Computed values

bismuth indate (space group R3c, no. 161), (11-20) surface plane, thickness t = 11.7 Å; HISS+SOC; electron affinity χ: 3.28 eV
CdGeTeO6 (space group P312, no. 149), (11-20) surface plane, thickness t = 5.1 Å; mBEEF; electron affinity χ: 6.22 eV
Hf2ZrS4Te2 (space group C2/m, no. 12), nanosheet, thickness of 2 layers; SCAN+rVV10; electron affinity χ: 5.02 eV
LiSrBi intermetallic (space group P4/nmm, no. 129), (100) surface plane, thickness t = 4.8 Å; r²SCAN; electron affinity χ: 2.33 eV
HgZnSSe (space group R3m, no. 160), (11-20) surface plane, thickness t = 8.1 Å; HSE; electron affinity χ: 4.13 eV
NbOBr2, In substituting for Nb in a sheet, 1 in 8; HSE; electron affinity χ: 5.10 eV
GaSF, nanosheet; HSE (remark: doubtful); electron affinity χ: 3.18 eV
InGa4AlSb6 (space group Cm), (010) surface, 13.1 Å film; MS0; electron affinity χ: 3.91 eV
Cr2Ag2SbS6 (space group C2/m, no. 12), (010) surface plane, thickness t = 5.4 Å; HSE; electron affinity χ: 4.63 eV
Tl2Cu2SnSe4 (space group Fmm2), (110) surface, 4.0 Å film; r²SCAN; electron affinity χ: 4.19 eV
potassium mercury telluride K2HgTe2 (space group C2/m, no. 12), (010) surface plane, thickness t = 7.0 Å; r²SCAN; electron affinity χ: 2.73 eV
sodium beryllium antimonide NaBeSb (space group P63/mmc, no. 194), (11-20) surface plane, thickness t = 6.2 Å; HSE; electron affinity χ: 3.32 eV
In3B2PAs4 (space group Imm2), (100) surface, 3.8 Å film; HSE; electron affinity χ: 3.71 eV
lanthanum aluminate (space group C2/c, no. 15), (001) surface plane, thickness t = 11.3 Å; HSE; electron affinity χ: 1.13 eV
K2MnCl4Br2 (space group I4/mmm, no. 139), (101) surface plane, thickness t = 17.0 Å; HISS; electron affinity χ: 6.00 eV
Sr3AsSb (space group Pmmn, no. 59), (100) surface plane, thickness t = 4.7 Å; r²SCAN; electron affinity χ: 2.47 eV